Computed values

With PBEsol on HSE06 bands+SOC, we obtain for magnesium zinc sulfide (MgZn2S3) [No. 156] a μh (⊥ c, 300 K) of 29.12 cm2/V·s, a 300 K hole mobility along the crystallographic c axis of 6.859 cm2/V·s, a μh (strain-plane average, 300 K) of 29.12 cm2/V·s and a hole mobility μh normal to the plane of strain at 300 K of 6.859 cm2/V·s.

Calculations on GaBNP [No. 156] with PBEsol on HSE06 bands+SOC yield a μh (⊥ c, 300 K) of 277.3 cm2/V·s, a 300 K hole mobility along the crystallographic c axis of 79.68 cm2/V·s, a μh (strain-plane average, 300 K) of 178.5 cm2/V·s and a hole mobility μh normal to the plane of strain at 300 K of 277.3 cm2/V·s.

With PBEsol on HSE06 bands+SOC, we obtain for NaGeAs [No. 160] (remark: doubtful) a μh (⊥ c, 300 K) of 10.14 cm2/V·s.

With PBEsol on HSE06 bands+SOC, we obtain for Cd2STe [No. 115] (remark: doubtful) a μh (⊥ c, 300 K) of 126.6 cm2/V·s, a 300 K hole mobility along the crystallographic c axis of 51.85 cm2/V·s, a hole mobility along the stress direction at 300 K of 126.6 cm2/V·s and an average hole mobility perpendicular to the stress at 300 K of 89.22 cm2/V·s.

With PBEsol on HSE06 bands+SOC, we obtain for strontium telluride [No. 194] a μh (⊥ c, 300 K) of 69.95 cm2/V·s, a 300 K hole mobility along the crystallographic c axis of 42.49 cm2/V·s, a hole mobility along the stress direction at 300 K of 69.95 cm2/V·s and an average hole mobility perpendicular to the stress at 300 K of 56.22 cm2/V·s.

Calculations on InAl2P3 [I-4m2] with PBEsol on HSE06 bands+SOC yield a μh (⊥ c, 300 K) of 179.8 cm2/V·s, a 300 K hole mobility along the crystallographic c axis of 163.0 cm2/V·s, a μh (strain-plane average, 300 K) of 179.8 cm2/V·s and a hole mobility μh normal to the plane of strain at 300 K of 163.0 cm2/V·s.

Calculations on germanium carbide [No. 187] with PBEsol on HSE06 bands+SOC yield a μh (⊥ c, 300 K) of 332.7 cm2/V·s, a 300 K hole mobility along the crystallographic c axis of 6.672 cm2/V·s, a μh (strain-plane average, 300 K) of 332.7 cm2/V·s and a hole mobility μh normal to the plane of strain at 300 K of 6.672 cm2/V·s.

With PBEsol on HSE06 bands+SOC, we obtain for MgMoN2 [P63/mmc] a μh (⊥ c, 300 K) of 641.8 cm2/V·s, a 300 K hole mobility along the crystallographic c axis of 243.4 cm2/V·s, a μh (strain-plane average, 300 K) of 442.6 cm2/V·s and a hole mobility μh normal to the plane of strain at 300 K of 641.8 cm2/V·s.

With PBEsol on HSE06 bands+SOC, we obtain for rhombohedral boron nitride a μh (⊥ c, 300 K) of 207.3 cm2/V·s, a 300 K hole mobility along the crystallographic c axis of 27.90 cm2/V·s, a μh (strain-plane average, 300 K) of 207.3 cm2/V·s and a hole mobility μh normal to the plane of strain at 300 K of 27.90 cm2/V·s. Experimentally, BN (cubic, F-43m) has a hole mobility of 500 cm²/(V s) (300 K), a hole mobility of 500 cm²/(V s) (300 K, p-type, acceptor concentration 5e18 cm-3) and a hole mobility of 500 cm²/(V s) (5e+18 carriers per cm³, Hall mobility, p-type).

Calculations on SiGe [No. 187] with PBEsol on HSE06 bands+SOC (remark: doubtful) yield a μh (⊥ c, 300 K) of 5826 cm2/V·s and a μh (strain-plane average, 300 K) of 5826 cm2/V·s.

Calculations on indium gallium nitride (InGa3N4) [No. 115] with PBEsol on HSE06 bands+SOC yield a μh (⊥ c, 300 K) of 76.71 cm2/V·s, a 300 K hole mobility along the crystallographic c axis of 61.28 cm2/V·s, a hole mobility along the stress direction at 300 K of 76.71 cm2/V·s and an average hole mobility perpendicular to the stress at 300 K of 69.00 cm2/V·s.

With PBEsol on HSE06 bands+SOC, we obtain for In2AlP2As [P3m1] a μh (⊥ c, 300 K) of 224.7 cm2/V·s, a 300 K hole mobility along the crystallographic c axis of 107.6 cm2/V·s, a μh (strain-plane average, 300 K) of 224.7 cm2/V·s and a hole mobility μh normal to the plane of strain at 300 K of 107.6 cm2/V·s.